DFT results

With HSE06 on r2SCAN geometries, we obtain for an In atom (neighbours O at 2.07, 2.09, 2.12, 2.19 and 2.20 Å; nearest metal Ga at 3.00 Å; 4.5 Å from the defect) at an O vacancy (charge +1; the missing O was bonded to 3 Ga; nearest metals Ga at 1.7 Å, Ga at 2.1 Å, Ga at 2.4 Å, Ga at 3.4 Å and In at 3.6 Å) in amorphous mixed oxide of indium, gallium and zinc in the atomic proportions 1:4:1 (remark: not checked against measurements; a learned potential made the glass; this method's Ga and In couplings were 30 to 70% too small in two measured radicals; the isotropic part lacks core polarization; this form is never the stable one in HSE06) an isotropic hyperfine constant A_iso of ¹¹⁵In of 41.8 MHz, a principal value of A(¹¹⁵In) with the smallest magnitude of 40.2 MHz, an A_mid(¹¹⁵In) (hyperfine principal value of intermediate magnitude) of 40.5 MHz and a largest-magnitude principal value of the ¹¹⁵In hyperfine tensor of 44.8 MHz.
Calculations on the reaction Mo(N(CH3)2)4(g) + 8/3 SiH4(g) → Mo(s) + 8/3 SiH3N(CH3)2(g) + 2/3 N2(g) + 8/3 CH4(g) with optB88-vdW//rev-vdW-DF2 (remark: this method missed its lab check, putting depositions too far uphill) yield an electronic reaction energy ΔEr of -3.59 eV, a reaction free energy ΔG(T = 200 °C, pi = 1 bar for each gas) of -5.27 eV, a reaction free energy ΔG(T = 300 °C, pi = 1 bar for each gas) of -5.63 eV and a reaction free energy ΔG(T = 400 °C, pi = 1 bar for each gas) of -5.99 eV.